Calculated properties

Al4 Mo1 Ru1 (Cmmm, orthorhombic); GGA-PBEsol; density of states within about 0.2 eV of the Fermi energy 0.910 states/eV per atom; G_VRH 46.74 GPa; isotropic Young's modulus in the Voigt–Reuss–Hill (VRH) scheme 127.7 GPa; ν_VRH 0.366; longitudinal sound velocity v_l (polycrystalline) 6.138 km s⁻¹; transverse sound velocity v_t of the polycrystalline aggregate 2.825 km s⁻¹
P1 S2 Ti2 (R-3m, rhombohedral), 2D sheet, N = 2 layers; DFT-LDA; density of states within about 0.2 eV of the Fermi energy 0.479 states/eV per atom
δ-Pd2Al3(11-20) slab, film thickness 8.4 Å; r²SCAN+D3(BJ) (remark: doubtful: the k-mesh, or the interpolation on it, may be too coarse); density of states within about 0.2 eV of the Fermi energy 0.359 states/eV per atom
Hf1 Te6 Ti2 (P-31m, trigonal), 2D sheet, number of layers: 1; HISS (remark: doubtful); density of states within about 0.2 eV of the Fermi energy 0.225 states/eV per atom
Mo1 Nb2 Ti4, film, in (001) orientation,, ~12 Å slab cut parallel to {11-20} of the hexagonal parent structure, with Ta occupying the outermost Nb sites; DFT-LDA; density of states within about 0.2 eV of the Fermi energy 1.438 states/eV per atom
Au2Ag8Zn (C2/m), (001) surface, 12.3 Å film; GGA-PBEsol; density of states within about 0.2 eV of the Fermi energy 0.276 states/eV per atom
Bi1 In1 O2, film, in (10-10) orientation,, about 9 Å thick, orientation given in the ordered crystal's axes, with gold in place of the outermost bismuth; HISS+SOC (remark: doubtful); density of states within about 0.2 eV of the Fermi energy 0.175 states/eV per atom
Ga2 Tb1 (P6/mmm, hexagonal); rev-vdW-DF2+U; density of states within about 0.2 eV of the Fermi energy 0.460 states/eV per atom; average v_F 5.764 10⁵ m/s; spin polarization near the Fermi level -13.77 %; largest on-site spin moment 5.975 μB
SrMgAgAl2 (Imm2), (010) surface, 6.8 Å film; HSE; density of states within about 0.2 eV of the Fermi energy 0.573 states/eV per atom
Cu1 Hf4 Zr1(110) slab (P4/mmm, tetragonal), film thickness 8.8 Å; TM; density of states within about 0.2 eV of the Fermi energy 1.241 states/eV per atom
Ba1 Cu1 Sn1 (C2/m, monoclinic); GGA-PBEsol; density of states within about 0.2 eV of the Fermi energy 0.593 states/eV per atom; G_VRH 14.22 GPa; isotropic Young's modulus in the Voigt–Reuss–Hill (VRH) scheme 37.20 GPa; ν_VRH 0.309; longitudinal sound velocity v_l (polycrystalline) 2.868 km s⁻¹; transverse sound velocity v_t of the polycrystalline aggregate 1.509 km s⁻¹
Mo1 Sn5(100) slab (I4/mcm, tetragonal), film thickness 3.6 Å; r²SCAN; density of states within about 0.2 eV of the Fermi energy 0.815 states/eV per atom
La2 Mg4 Pd1 Pt1 (Amm2, orthorhombic); TM; density of states within about 0.2 eV of the Fermi energy 0.558 states/eV per atom
Y2Ni6B (Fm-3m), (111) surface, 4.5 Å film; HSE; density of states within about 0.2 eV of the Fermi energy 0.346 states/eV per atom
La1 Pt1, film, in (110) orientation,, around 13 angstroms thick, outermost lanthanum swapped out for gadolinium; r²SCAN; density of states within about 0.2 eV of the Fermi energy 0.526 states/eV per atom; spin polarization near the Fermi level 0.02 %; largest on-site spin moment 7.059 μB
Cu1 In4 Y5(110) slab (P4/mmm, tetragonal), film thickness 9.9 Å; vdW-DF2; density of states within about 0.2 eV of the Fermi energy 0.841 states/eV per atom
BaPdAs (P-6m2), (11-20) surface, 10.8 Å film; r²SCAN+SOC; density of states within about 0.2 eV of the Fermi energy 0.754 states/eV per atom
Au1 Pd1(100) slab (Pmma, orthorhombic), film thickness 11.7 Å; MS1; density of states within about 0.2 eV of the Fermi energy 0.844 states/eV per atom
SrMgGe3 (Cmcm), (110) surface, 8.5 Å film; GGA-PBEsol; density of states within about 0.2 eV of the Fermi energy 0.387 states/eV per atom
Au6Ag2In (C2/m), (100) surface, 8.7 Å film; r²SCAN+SOC; density of states within about 0.2 eV of the Fermi energy 0.297 states/eV per atom
Ag1 Mg3 Sr4(110) slab (P4/mmm, tetragonal), film thickness 8.6 Å; DFT-LDA; density of states within about 0.2 eV of the Fermi energy 0.848 states/eV per atom
Bi1 Cs2 F6(10-10) slab (P-3m1, trigonal), film thickness 22.4 Å; r²SCAN (remark: doubtful: the average over energy may be far from the value at the Fermi level itself, and can even change the other way); density of states within about 0.2 eV of the Fermi energy 0.567 states/eV per atom
Ag1 Ga1 Sc2 (P4/mmm, tetragonal); r²SCAN; density of states within about 0.2 eV of the Fermi energy 0.608 states/eV per atom; average v_F 3.907 10⁵ m/s
Ag1 Au1 S2(010) slab (C2/m, monoclinic), film thickness 5.4 Å; HSE; density of states within about 0.2 eV of the Fermi energy 0.569 states/eV per atom
Mo1 Pt2, film, in (001) orientation,, around 12 angstroms thick, outermost platinum swapped out for gold; GGA-PBEsol; density of states within about 0.2 eV of the Fermi energy 0.751 states/eV per atom
Cu1 Zr8(100) slab (I4/mmm, tetragonal), film thickness 4.7 Å; HSE; density of states within about 0.2 eV of the Fermi energy 1.040 states/eV per atom
Ni1 Ti4 Zn1(101) slab (P4/mmm, tetragonal), film thickness 11.4 Å; r²SCAN; density of states within about 0.2 eV of the Fermi energy 0.838 states/eV per atom
Al2 Ca3 Si2(010) slab (Immm, orthorhombic), film thickness 11.1 Å; optPBE-vdW; density of states within about 0.2 eV of the Fermi energy 0.426 states/eV per atom
Ga2 Ni5 Pt2(001) slab (C2/m, monoclinic), film thickness 11.0 Å; HSE; density of states within about 0.2 eV of the Fermi energy 0.688 states/eV per atom
Ga1 Nb1 Zr1(100) slab (I4/mmm, tetragonal), film thickness 9.6 Å; r²SCAN+SOC; density of states within about 0.2 eV of the Fermi energy 0.986 states/eV per atom
La3 Mg1 Zn4 (R-3m, rhombohedral); HSE; density of states within about 0.2 eV of the Fermi energy 0.649 states/eV per atom
Ag2 Cu4 Ni1 (R3m, rhombohedral); GGA-PBEsol; density of states within about 0.2 eV of the Fermi energy 0.462 states/eV per atom